First-principles data

PET-OMat-S (machine-learned potential) run on WPt4Ag3 (I4/mmm) finished: shear modulus (Hill average) = 59.14 GPa, Young's modulus (Hill average) = 159.0 GPa, elastic constant C11 = 228.5 GPa, elastic constant C12 = 146.2 GPa, elastic constant C13 = 140.9 GPa, elastic constant C33 = 221.2 GPa
PET-OMat-S (machine-learned potential) run on Y₂NiPdSi (Imm2, no. 44) finished: shear modulus (Hill average) = 34.17 GPa, Young's modulus (Hill average) = 92.14 GPa, Poisson's ratio (Hill average) = 0.348, longitudinal speed of sound in a polycrystal = 4.780 km/s, transverse speed of sound in a polycrystal = 2.305 km/s, elastic Debye temperature = 288.3 K